Q: What does HISS give for orthorhombic TaMoN2 (tantalum molybdenum nitride) (Pmm2, #25) (ordered Pmm2 structure with 50% unlike-atom pairs)?
A: The density of states N(E) averaged over approximately EF ± 0.4 eV is 0.299 states/eV per atom.

Task: estimate the r2SCAN meta-GGA result for GaCu2Ag (P4/mmm) (on the lattice of AuCu2Ag).
Answer: Debye characteristic temperature from elastic data 230.8 K

Q: What does DFT-LDA give for tetragonal Nb-W-V compound NbW4V5 (P4/mmm, #123) (remark: doubtful)?
A: The density of states N(E) averaged over approximately EF ± 0.2 eV is 0.932 states/eV per atom.

Task: estimate the DFT (PBEsol) result for MgIn2AlSn2 (Ibam).
Answer: K0 43 GPa

Task: estimate the optPBE-vdW result for hexagonal Hf6MnAsP (P-6, #174) (alternating spin-up and spin-down (10-10) planes) (remark: doubtful).
Answer: largest local spin magnetic moment μ_spin 0.614 Bohr magnetons

Task: estimate the DFT (PBEsol) result for monoclinic Zr8Co4SnSb3 (zirconium cobalt tin antimonide) (Cm, #8).
Answer: density ρ 7.819 g/cm^3, avg. NN distance rNN 2.609 Å, lattice parameter a 11.28 Å, unit-cell edge length b 7.458 Å, unit-cell parameter c 7.966 Å and angle between the a and c axes of the conventional cell 113.3 degrees

Task: estimate the HSE06 hybrid DFT result for trigonal Ca2BaI6 (calcium barium iodide) (P-31m, #162) (at a pressure of 1 GPa).
Answer: computed direct band gap 4.743 eV

Q: What does r²SCAN+rVV10 give for WMo2S2Se2Te2 (P3m1) (P3m1 order with 8% unlike pairs)?
A: The heat of formation is -0.62 eV atom⁻¹.